Computed values

At the r²SCAN+rVV10 level, Bi<sub>2</sub>ZnCa<sub>2</sub> [Cmc2<sub>1</sub>] shows an energy cost of the most favourable interchange of two atoms of different species of 1.77 eV.
According to r²SCAN+rVV10, TaIrTe2 [P3m1] has an energy cost of the most favourable interchange of two atoms of different species of 4.72 eV.